Computed values

compound & space group & case & theory & remark & E$_{a}$ for diffusion at constant c$_{v}$ [eV] \\
\hline
Ta$_{2}$N & P$\bar{3}$1m, #162 & Zn diffusing by the vacancy mechanism, on Ta's site, paired with a vacancy of Ta & PBEsol on r2SCAN geometries & the same calculation in r2SCAN missed its lab check & 3.42 \\
Al$_{2}$Pt & Fm$\bar{3}$m, #225 & Ni diffusing by the vacancy mechanism, on Al's site, paired with a vacancy of Al & PBEsol on r2SCAN geometries & the same calculation in r2SCAN missed its lab check & 0.90 \\
MoP & P-6m2 & W migration by the vacancy mechanism, on Mo's site, paired with a vacancy of Mo & RPBE on r2SCAN geometries & the same calculation in r2SCAN missed its lab check; a structure wasn't relaxed in its final electronic state & 4.09 \\
Al$_{3}$Ru$_{2}$ & I4/mmm, #139 & Os diffusing by the vacancy mechanism, on Ru's site, paired with a vacancy of Ru & optB86b-vdW on r2SCAN geometries & the same calculation in r2SCAN missed its lab check; an upper bound & 2.94 \\
RhSi & Pnma, #62 & Os diffusing by the vacancy mechanism, on Rh's site, paired with a vacancy of Rh, axes b < a < c & RPBE on r2SCAN geometries & the same calculation in r2SCAN missed its lab check & 2.81 \\
CoSi2 & Fm-3m & Os migration by the vacancy mechanism, on Co's site, paired with a vacancy of Co & optB86b-vdW on r2SCAN geometries & the same calculation in r2SCAN missed its lab check; an upper bound & 1.96 \\
RuSi & Pm$\bar{3}$m, #221 & Al diffusing by the vacancy mechanism, on Ru's site, paired with a vacancy of Ru & r²SCAN & this method missed its lab check; may not be converged with the cell's size; an upper bound & 3.67 \\
VN & P$\bar{6}$m2, #187 & Au diffusing by the vacancy mechanism, on N's site, paired with a vacancy of N & RPBE on r2SCAN geometries & the same calculation in r2SCAN missed its lab check; an upper bound & 2.26 \\